r2SCAN+U shifted to the HSE06 gap predicts that Mg2InMoO6 (P1) has a refractive index at long wavelengths of 2.16, an electronic permittivity of 4.68, a refractive index at 589 nm of 2.17, a birefringence at long wavelengths of 0.092, a birefringence at 589 nm of 0.146 and an onset of direct absorption at 1 per μm of 1.89 eV.
r2SCAN+rVV10 shifted to the HSE06 gap gives monoclinic RbErSnTe<sub>3</sub> (P2<sub>1</sub>/m) a refractive index at long wavelengths of 2.89, an electronic permittivity of 8.37, a refractive index at 589 nm of 3.03, a birefringence at long wavelengths of 0.590, a birefringence at 589 nm of 0.503 and an onset of direct absorption at 1 per μm of 1.46 eV.
r2SCAN+rVV10 shifted to the HSE06 gap predicts that monoclinic C<sub>12</sub>H<sub>16</sub>OSi (P2<sub>1</sub>) has a refractive index at long wavelengths of 1.70, an electronic permittivity of 2.91, a refractive index at 589 nm of 1.74, a birefringence at long wavelengths of 0.138, a birefringence at 589 nm of 0.167 and a Abbe number of 28.
r2SCAN+rVV10 shifted to the HSE06 gap gives trigonal CaTbInBr<sub>6</sub> (P-31c) a refractive index at long wavelengths of 1.91, an electronic permittivity of 3.66, a refractive index at 589 nm of 1.98, a birefringence at long wavelengths of 0.006, a birefringence at 589 nm of 0.004 and a Abbe number of 18.
r2SCAN+U shifted to the HSE06 gap gives monoclinic Na<sub>2</sub>AgCeBr<sub>6</sub> (C2) a refractive index at long wavelengths of 1.72, an electronic permittivity of 2.95, a refractive index at 589 nm of 1.74, a birefringence at long wavelengths of 0.015, a birefringence at 589 nm of 0.015 and a Abbe number of 44.
r2SCAN shifted to the HSE06 gap predicts that tetragonal Na<sub>2</sub>BaSnO<sub>4</sub> (I-42m) has a refractive index at long wavelengths of 1.78, an electronic permittivity of 3.17, a refractive index at 589 nm of 1.82, a birefringence at long wavelengths of 0.011, a birefringence at 589 nm of 0.014 and a Abbe number of 29.
r2SCAN+rVV10 shifted to the HSE06 gap predicts that triclinic C<sub>12</sub>H<sub>11</sub>BrN<sub>2</sub>O (P-1) has a refractive index at long wavelengths of 1.79, an electronic permittivity of 3.21, a refractive index at 589 nm of 1.84, a birefringence at long wavelengths of 0.265, a birefringence at 589 nm of 0.297 and a Abbe number of 22.
r2SCAN+rVV10 shifted to the HSE06 gap gives C20H22Cl2CuN2O2 (P-1) a refractive index at long wavelengths of 1.81, an electronic permittivity of 3.28, a refractive index at 589 nm of 1.87, a birefringence at long wavelengths of 0.477, a birefringence at 589 nm of 0.546 and a Abbe number of 18.
r2SCAN+rVV10 shifted to the HSE06 gap gives cubic antiperovskite Rb<sub>3</sub>OBr a refractive index at long wavelengths of 1.67, an electronic permittivity of 2.78, a refractive index at 589 nm of 1.68, an onset of direct absorption at 1 per μm of 1.64 eV, a calculated onset above band gap of 0.03 eV and an onset of direct absorption at 10 per μm of 5.59 eV.
r2SCAN shifted to the HSE06 gap gives monoclinic zinc orthotellurate (C2/c) a refractive index at long wavelengths of 1.93, an electronic permittivity of 3.71, a refractive index at 589 nm of 1.97, a birefringence at long wavelengths of 0.021, a birefringence at 589 nm of 0.021 and a Abbe number of 30.
r2SCAN+rVV10 shifted to the HSE06 gap predicts that RhGeTe3 (R-3) has a refractive index at long wavelengths of 3.97, an electronic permittivity of 15.7, a refractive index at 589 nm of 4.30, a birefringence at long wavelengths of 0.545, a birefringence at 589 nm of 1.145 and an onset of direct absorption at 1 per μm of 1.23 eV.
r2SCAN shifted to the HSE06 gap gives NaNpO4 (Cmmm) a refractive index at long wavelengths of 2.15, an electronic permittivity of 4.64, a refractive index at 589 nm of 2.30, a birefringence at long wavelengths of 0.614, a birefringence at 589 nm of 0.801 and a Abbe number of 8.3.
r2SCAN+rVV10 shifted to the HSE06 gap predicts that BaSrAs2 (P-62m) has a refractive index at long wavelengths of 2.71, an electronic permittivity of 7.33, a refractive index at 589 nm of 3.37, a birefringence at long wavelengths of 0.522, a birefringence at 589 nm of 1.202 and an onset of direct absorption at 1 per μm of 1.69 eV.
r2SCAN shifted to the HSE06 gap predicts that tetragonal Sr<sub>4</sub>Ti<sub>3</sub>IrO<sub>12</sub> (P4/m) has a refractive index at long wavelengths of 2.47, an electronic permittivity of 6.09, a refractive index at 589 nm of 3.50, a birefringence at long wavelengths of 0.205, a birefringence at 589 nm of 1.460 and an onset of direct absorption at 1 per μm of 2.12 eV.
r2SCAN shifted to the HSE06 gap predicts that orthorhombic Al<sub>2</sub>GeS<sub>4</sub> (Cccm) has a refractive index at long wavelengths of 2.69, an electronic permittivity of 7.24, a refractive index at 589 nm of 2.93, a birefringence at long wavelengths of 0.160, a birefringence at 589 nm of 0.259 and a Abbe number of 8.3.
r2SCAN shifted to the HSE06 gap gives trigonal K<sub>2</sub>Ga<sub>2</sub>O(BO<sub>3</sub>)<sub>2</sub> (P321) a refractive index at long wavelengths of 1.57, an electronic permittivity of 2.47, a refractive index at 589 nm of 1.59, a birefringence at long wavelengths of 0.039, a birefringence at 589 nm of 0.041 and a Abbe number of 61.
r2SCAN+rVV10 shifted to the HSE06 gap gives orthorhombic CaZnBr<sub>4</sub> (Cmcm) a refractive index at long wavelengths of 1.83, an electronic permittivity of 3.34, a refractive index at 589 nm of 1.86, a birefringence at long wavelengths of 0.040, a birefringence at 589 nm of 0.042 and a Abbe number of 32.
r2SCAN+rVV10 shifted to the HSE06 gap predicts that orthorhombic KCd<sub>2</sub>Cl<sub>5</sub> (Cmcm) has a refractive index at long wavelengths of 1.79, an electronic permittivity of 3.21, a refractive index at 589 nm of 1.82, a birefringence at long wavelengths of 0.021, a birefringence at 589 nm of 0.024 and a Abbe number of 35.
r2SCAN shifted to the HSE06 gap predicts that orthorhombic CaZnO<sub>2</sub> (Pnma) has a refractive index at long wavelengths of 1.93, an electronic permittivity of 3.72, a refractive index at 589 nm of 1.97, a birefringence at long wavelengths of 0.014, a birefringence at 589 nm of 0.013 and a Abbe number of 32.
r2SCAN shifted to the HSE06 gap predicts that tetragonal LaPuCd<sub>2</sub>Sb<sub>2</sub>O<sub>2</sub> (P4mm) has a refractive index at long wavelengths of 3.24, an electronic permittivity of 10.5, a refractive index at 589 nm of 3.51, a birefringence at long wavelengths of 0.101, a birefringence at 589 nm of 0.198 and an onset of direct absorption at 1 per μm of 1.33 eV.
r2SCAN+rVV10 shifted to the HSE06 gap gives KRhH2Cl8 (P-1) a refractive index at long wavelengths of 3.17, an electronic permittivity of 10.0, a refractive index at 589 nm of 1.20, a birefringence at long wavelengths of 0.986, a birefringence at 589 nm of 1.054 and an onset of direct absorption at 1 per μm of 0.76 eV.
r2SCAN+rVV10 shifted to the HSE06 gap gives triclinic C<sub>14</sub>H<sub>18</sub>N<sub>4</sub>Se<sub>2</sub> (P-1) a refractive index at long wavelengths of 1.87, an electronic permittivity of 3.51, a refractive index at 589 nm of 1.94, a birefringence at long wavelengths of 0.293, a birefringence at 589 nm of 0.345 and a Abbe number of 18.
r2SCAN shifted to the HSE06 gap gives tetragonal FrCuF<sub>3</sub> (P4/mbm) a refractive index at long wavelengths of 1.62, an electronic permittivity of 2.62, a refractive index at 589 nm of 1.64, a birefringence at long wavelengths of 0.121, a birefringence at 589 nm of 0.143 and a Abbe number of 40.
r2SCAN shifted to the HSE06 gap predicts that tetragonal K<sub>2</sub>NaPdF<sub>6</sub> (I4/mmm) has a refractive index at long wavelengths of 1.53, an electronic permittivity of 2.35, a refractive index at 589 nm of 1.56, a birefringence at long wavelengths of 0.026, a birefringence at 589 nm of 0.021 and a Abbe number of 28.